Simulation summary

When the (100) surface of Cd4MnS4Se in I-4 (18.3 Å film) is calculated with r2SCAN, the electron affinity (EA) is 4.7 eV.
We ran MS-PBEl on the (001) surface plane of monoclinic UCrO₄ in P2₁/c (film thickness 10.7 Å) and found that its electron affinity (EA) is 2.9 eV.
We ran LDA on the (010) surface of cotunnite-type MnF2 in Pnma (10.5 Å film) (remark: not the ground state) and found that its electron affinity (EA) is 4.4 eV.
When the (11-20) surface plane of rhombohedral CsRbO in R3m (film thickness 4.1 Å) is calculated with r2SCAN, the electron affinity (EA) is 0.9 eV.
We ran r2SCAN on the (001) surface of Ba2Se3 in P-1 (13.0 Å film) and found that its electron affinity (EA) is 2.3 eV.
When the (110) surface of GaAlNP in Pmc21 (12.1 Å film) is calculated with r²SCAN+D3(BJ)-ATM, the electron affinity (EA) is 3.9 eV.
When the (100) surface of GaAl4As3Sb2 in I-4m2 (8.3 Å film) is calculated with HISS, the electron affinity (EA) is 3.9 eV.
When a neutral Cl vacancy in a sheet of CoCl3 (32-atom cell) is calculated with LDA (remark: doubtful), the electron affinity (EA) is 5.9 eV.
We ran TASK on the (11-20) surface plane of hexagonal ordered Ba₀.₅Ca₀.₅As in P-6m2 (film thickness 9.5 Å) and found that its electron affinity (EA) is 1.8 eV.
When the (010) surface plane of orthorhombic RbC in Pnma (film thickness 4.7 Å) is calculated with HSE06, the electron affinity (EA) is 0.5 eV.
When the (010) surface plane of orthorhombic In₄AlPSb₄ in Imm2 (film thickness 11.2 Å) is calculated with r2SCAN, the electron affinity (EA) is 4.0 eV.
We ran PBEsol on the (010) surface plane of monoclinic Mg₂CdSe₃ in Cc (film thickness 6.3 Å) and found that its electron affinity (EA) is 3.7 eV.
When the (010) surface plane of orthorhombic Ga₅NPAs₃ in Imm2 (film thickness 7.6 Å) is calculated with HISS, the electron affinity (EA) is 4.2 eV.
We ran SOGGA on the (11-20) surface plane of trigonal CaPb₂Te₃ in P-3m1 (film thickness 11.3 Å) and found that its electron affinity (EA) is 3.6 eV.
When the (11-20) surface plane of trigonal PbCd₂STe₂ in P3m1 (film thickness 11.7 Å) is calculated with r2SCAN, the electron affinity (EA) is 3.5 eV.
We ran LDA on the (010) surface plane of monoclinic MgZn₃SeTe₃ in Cm (film thickness 6.4 Å) and found that its electron affinity (EA) is 3.7 eV.
When a 2D slab of monoclinic Hf₂VS₄Se₂ in C2/m (layer number N = 1) is calculated with HSEsol (remark: doubtful), the electron affinity (EA) is 5.7 eV.
We ran r²SCAN+D3(BJ)-ATM on the (001) surface plane of orthorhombic MgSi₂O₅ in Cmcm (film thickness 19.2 Å) and found that its electron affinity (EA) is 3.4 eV.
We ran LDA on the (110) surface plane of zinc-blende BAs (film thickness 11.8 Å) and found that its electron affinity (EA) is 5.2 eV.
We ran PBEsol on the (11-20) surface plane of rhombohedral KGdS₂ in R-3m (film thickness 8.1 Å) and found that its electron affinity (EA) is 2.9 eV.
We ran PBEsol on the (001) surface plane of cubic AuBiTe in P2₁3 (film thickness 6.9 Å) and found that its electron affinity (EA) is 4.3 eV.
When a 2D slab of monoclinic Hf₂ZrTi₂S₁₀ in C2/m (2-layer slab) is calculated with LDA, the electron affinity (EA) is 5.9 eV.
We ran HSE06@PBE on the (110) surface of Rb2SiF6 in Fm-3m (11.9 Å film) and found that its electron affinity (EA) is 1.1 eV.
We ran PBEsol on the (11-20) surface plane of rhombohedral YZnAsO in R-3m (film thickness 5.9 Å) and found that its electron affinity (EA) is 3.2 eV.